## Li2NbSe2 (space group Fmm2, #42)
rev-vdW-DF2 results
density of states within about 0.4 eV of the Fermi energy: 0.670 states/eV per atom
total energy with respect to the P-4m2 configuration with 67% unlike-atom pairs: -76.95 meV atom⁻¹

## PbRuS4 (space group Cmmm, #65)
PBE results
density of states within about 0.4 eV of the Fermi energy: 0.952 states/eV per atom

## K2S5Si3Sr8 (space group Fmm2, #42)
PBEsol results
remark: doubtful
density of states within about 0.4 eV of the Fermi energy: 0.464 states/eV per atom

## Co3MgNi3Sn6 (space group Cmm2, #35)
PBEsol results
density of states within about 0.4 eV of the Fermi energy: 0.597 states/eV per atom
spin polarisation in the vicinity of the Fermi level: -6.57 %
maximum local spin moment: 0.466 Bohr magnetons